DFT results

AuAl in Pnma, (010)-oriented surface, d$_{slab}$ = 7.0 Å by r2SCAN+SOC -> surface energy per unit area 1.3 J/m²
DyCuSi in P63/mmc, (11-20) surface, 4.1 Å film by MACE-MPA-0 (machine-learned potential) -> surface energy per unit area 1.5 J/m²
MnFe$_2$Co$_2$ in Fmmm, (001)-oriented surface, d$_{slab}$ = 9.9 Å by PBEsol -> surface energy per unit area 2.5 J/m²
TiMnO$_4$ in I-4m2, (100)-oriented surface, d$_{slab}$ = 3.7 Å by SevenNet-l3i5 (machine-learned potential) -> surface energy per unit area 0.5 J/m²
MgMnZn$_6$ in Amm2, (010)-oriented surface, d$_{slab}$ = 8.3 Å by BEEF-vdW (remark: doubtful: it includes the strain energy of another functional's geometry) -> surface energy per unit area 0.9 J/m²
HfAuIn in P-6m2, (11-20)-oriented surface, d$_{slab}$ = 11.7 Å by optB86b-vdW (remark: doubtful: it includes the strain energy of another functional's geometry) -> surface energy per unit area 1.4 J/m²
MgZnS$_2$ in I-42d, (110)-oriented surface, d$_{slab}$ = 9.8 Å by BLYP (remark: doubtful: it includes the strain energy of another functional's geometry) -> surface energy per unit area 0.5 J/m²
CrB-type HfAl in Cmcm, (110)-oriented surface, d$_{slab}$ = 6.2 Å by PBEsol -> surface energy per unit area 2.3 J/m²